Computed values

We ran r²SCAN+rVV10 on Mg,W co-doped antipolar orthorhombic Pbca HfO2 with 3.12% Mg and 3.12% W on the cation sites (stress-free, Hf30MgWO64 SQS supercell, one configuration) and found that its average effective coordination number of O is 3.4 and its mean interatomic distance from O to its bonded neighbors is 2.122 Å.
We ran r²SCAN+rVV10 on vacancy-compensated Ca-doped Hf0.5Zr0.5O2 in the antipolar Pbca structure, 6.25% Ca on cation sites, 3.12% V_O on O sites (coherent with the (001) plane of the polar phase at 0% biaxial strain, in its own most stable orientation, one SQS supercell (Hf15Zr15Ca2O62)) and found that its average effective coordination number of O is 3.4 and its mean interatomic distance from O to its bonded neighbors is 2.140 Å.
When NaCl-type Zn0.67Mg0.33O with Si on 2.08% of cation sites, compensated by 2.08% cation-site vacancies (stress-free, Zn30Mg16SiO48 SQS supercell, one configuration) is calculated with r²SCAN+rVV10, the average effective coordination number of O is 5.7 and the mean interatomic distance from O to its bonded neighbors is 2.099 Å.
When rocksalt Al0.75Sc0.25N co-doped with 4.17% Ca on the cation sublattice and 4.17% O on the anion sublattice (stress-free, Al34Sc12Ca2N46O2 SQS supercell, one configuration) is calculated with r²SCAN+rVV10, the average effective coordination number of O is 5.0, the mean interatomic distance from O to its bonded neighbors is 2.113 Å, the average effective coordination number of N is 5.8 and the mean interatomic distance from N to its bonded neighbors is 2.085 Å.
When rocksalt-structured ZnO with 16.7% of its cation sites taken by Li and 16.7% by In (stress-free, Zn32Li8In8O48 SQS supercell, one configuration) is calculated with r²SCAN+rVV10, the average effective coordination number of O is 5.9 and the mean interatomic distance from O to its bonded neighbors is 2.145 Å.
When vacancy-compensated Al-doped Hf0.5Zr0.5O2 in the antipolar Pbca structure, 6.25% Al on cation sites, 1.56% V_O on O sites (coherent with the (001) plane of the polar phase at +1% biaxial strain, in its own most stable orientation, one SQS supercell (Hf15Zr15Al2O63)) is calculated with r²SCAN+rVV10, the average effective coordination number of O is 3.3 and the mean interatomic distance from O to its bonded neighbors is 2.123 Å.
We ran r²SCAN+rVV10 on Sr,Mo co-doped antipolar orthorhombic Pbca HfO2 with 3.12% Sr and 3.12% Mo on the cation sites (stress-free, Hf30SrMoO64 SQS supercell, one configuration) and found that its average effective coordination number of O is 3.4 and its mean interatomic distance from O to its bonded neighbors is 2.124 Å.
When Sc/P co-substituted HfO2 (monoclinic, P21/c) with cation fractions of 6.25% and 6.25%, respectively (stress-free, Hf28Sc2P2O64 SQS supercell, one configuration) is calculated with r²SCAN+rVV10, the average effective coordination number of O is 3.0 and the mean interatomic distance from O to its bonded neighbors is 2.043 Å.
When NaCl-type Zn0.67Mg0.33O with Si on 4.17% of cation sites, compensated by 4.17% cation-site vacancies (stress-free, Zn28Mg16Si2O48 SQS supercell, one configuration) is calculated with r²SCAN+rVV10, the average effective coordination number of O is 5.4 and the mean interatomic distance from O to its bonded neighbors is 2.082 Å.
When polar Pca2₁ ZrO2 with cation-site fractions of 6.25% Y and 6.25% V (stress-free, Zr28Y2V2O64 SQS supercell, one configuration) is calculated with r²SCAN+rVV10, the average effective coordination number of O is 3.1 and the mean interatomic distance from O to its bonded neighbors is 2.106 Å.
When Ga/V co-substituted ZrO2 (monoclinic, P21/c) with cation fractions of 9.38% and 9.38%, respectively (stress-free, Zr26Ga3V3O64 SQS supercell, one configuration) is calculated with r²SCAN+rVV10, the average effective coordination number of O is 2.9 and the mean interatomic distance from O to its bonded neighbors is 2.055 Å.
When polar orthorhombic ZrO2 whose cation sites are 6.25% La and 6.25% Sc, with 3.12% of the O sites vacant to compensate (stress-free, Zr28La2Sc2O62 SQS supercell, one configuration) is calculated with r²SCAN+rVV10 (remark: a more distorted form of the stress-free polar phase is lower), the average effective coordination number of O is 3.3 and the mean interatomic distance from O to its bonded neighbors is 2.146 Å.